| Formula | Symmetry | System | Theory | Remark | Energy per atom referenced to the P63 atomic arrangement [meV atom⁻¹] |
|---|---|---|---|---|---|
| ordered Ge0.5Si0.5O2 | P321 | P321 ordered phase, 62% dissimilar pairs | rigid-ion Morse (force field) | doubtful | 8.554 |